Computed values

| compound | system | functional | remark | ETS − E(separately adsorbed products) [eV] |
|---|---|---|---|---|
| dissociation of adsorbed NH3 into adsorbed NH2 and H on Mo(321) with 2.4 preadsorbed Cp ligands per nm² | A = 1.67 nm² | r²SCAN+rVV10//rev-vdW-DF2 | the same calculation in rev-vdW-DF2 missed its lab check on clean surfaces' barriers; the layer rearranges into a lower form than its reference; the layer has a lower arrangement that the search missed | 2.26 |
| reaction HCOOH* → CHOH* + O* on Ru(0001) precovered with 1.3 DMBD per nm² | 1.59 nm² cell, dmbd: 2,3-dimethylbutadiene | RPBE//rev-vdW-DF2 | an adsorbed state may be short-lived | 1.10 |